Calculated properties

Task: estimate the r2SCAN+rVV10 result for the reaction N (adatom) + P (top layer) → N (top layer) + P (adatom) (an adatom's exchange into the top layer) on bare GaP(110) surface (in-plane supercell area 1.25 nm²).
Answer: zero-point correction to the activation barrier (from an intermediate) -0.03 eV and ZPE contribution to the reaction energy ΔE -0.03 eV